First-principles data

Pb4S3Se3Sn2 [P1] by PBEsol => unit-cell parameter a 4.197 Å, unit-cell edge length b 7.288 Å, lattice constant c 11.14 Å
AlGe2La2 [P4/mbm], neutral Al-on-Ge antisite, 30-atom cell by HSE06 => density of electronic states g(E) within roughly 0.4 eV on either side of the Fermi level 0.362 states/eV per atom
BaGa2Pt2Sr [P-3m1] by PET-OMAD-S (machine-learned potential) => B_0 59 GPa
Ca2Se4Sn [Pbam], (010) surface, 5.8 Å film by HSE06 => calculated energy gap 1.77 eV
Bi4La8SnTe3 [R-3m], Sb dopant on a Bi site (site 1 of 2), 1 in 8 by vdW-DF3-opt1 => density of electronic states g(E) within roughly 0.4 eV on either side of the Fermi level 0.396 states/eV per atom
Mo2NbW [Immm], (100) surface, 9.5 Å film by r2SCAN => vacuum work function 4.01 eV
CaMgZn2Al [I-4m2], (100) surface, 10.5 Å film by PBEsol => density of electronic states g(E) within roughly 0.2 eV on either side of the Fermi level 0.571 states/eV per atom
Mn3Si4 [I4/mmm], (101) surface, 8.5 Å film by PBEsol => vacuum work function 4.54 eV
scandium dioxide [C2/m], (010) surface, 8.4 Å film by HSE06 => conduction band minimum below the vacuum level 1.36 eV
AgAlScZn [F-43m], Ga dopant on an Al site, 1 in 8 by vdW-DF3-opt1 => energy of substitution 0.21 eV
CsKO4Pt2 [Amm2] by r2SCAN => heat of formation -1.02 eV/atom
Nb6Ru7 [R-3m], (10-11) surface, 13.1 Å film by SevenNet-l3i5 (machine-learned potential) => surface energy per unit area 2.16 J/m^2
Ba3Si6Sr [Amm2] by LDA (remark: doubtful: it includes the strain energy of another functional's geometry) => heat of formation -0.53 eV/atom
Cl6IrNaRb2 [P-3m1] by HSEsol => calculated E_g^dir 3.692 eV
AgSr4 [Fdd2] by PBEsol => unit-cell parameter a 14.36 Å, unit-cell edge length b 15.04 Å, lattice constant c 8.634 Å, mass per unit volume 3.265 g/cm3, mean nearest-neighbour (NN) spacing 3.092 Å, shortest interatomic distance 3.086 Å
HfTe6Ti2 [P-31m] by HSE06+D3(BJ) (remark: doubtful: it includes the strain energy of another functional's geometry) => formation energy referenced to the P-3m1 phases of TiTe2 and HfTe2 13.07 meV per atom
AgS2 [Fmmm] by rVV10 => density of electronic states g(E) within roughly 0.4 eV on either side of the Fermi level 0.204 states/eV per atom
NScTi [Pnma], neutral Ti vacancy, 24-atom cell by r2SCAN => density of electronic states g(E) within roughly 0.4 eV on either side of the Fermi level 0.761 states/eV per atom
Co2Ir3Ru2 [C2/m], (100) surface, 13.0 Å film by r2SCAN => density of electronic states g(E) within roughly 0.2 eV on either side of the Fermi level 1.072 states/eV per atom, degree of spin polarisation around E_F -16.60 %, maximum atom-resolved spin moment 2.066 μB
YSc3Cu4 [P4/mmm], Hf substituting for Sc (site 1 of 3), 1 in 12 by LDA (remark: doubtful: it includes the strain energy of another functional's geometry) => energy of substitution 0.32 eV
Co3Ge3Ti2W [Amm2], (010) surface, 20.9 Å film by HSEsol (remark: doubtful) => vacuum work function 3.90 eV
Ga4AlN2As3 [R3m] by PET-OMAD-S (machine-learned potential) => average volume per atom 17.6 Å³ per atom
SbScSr [P4/nmm], neutral Sr interstitial, 24-atom cell by r2SCAN+rVV10 => density of electronic states g(E) within roughly 0.4 eV on either side of the Fermi level 0.930 states/eV per atom
AlMgY [P-62m] by r2SCAN+SOC => average volume per atom 23.7 Å³ per atom